Simulation summary

δ-TiH₂ was studied in r2SCAN, where its formation energy equals -0.54 eV per atom. Experiment gives TiH2 (Fm-3m) a formation enthalpy of -144 kJ/mol (cubic, 298 K).

Within r2SCAN, Y₂ZrO₅ (Cmcm, no. 63) is found to have a formation energy of -3.80 eV per atom.

CuBe₇Sn₈As₁₆ (I4̄, no. 82) was studied in r2SCANh, where its formation energy equals -0.23 eV per atom.

Within r2SCAN, CsHgHF₆ (Cm, no. 8) is found to have a formation energy of -1.70 eV per atom.

MoSeS (P-3m1) was studied in r2SCAN+D4, where its formation energy equals -0.87 eV per atom.

Ag₃BiTe₄ (R3m, no. 160) was studied in r2SCAN+rVV10, where its formation energy equals -0.02 eV per atom.

Within HSE06, LiGe₃SbTe₅ (P1, no. 1) is found to have a formation energy of -0.23 eV per atom.

Sr₂CuAl₇ (P4̄m2, no. 115) was studied in r2SCAN, where its formation energy equals -0.25 eV per atom.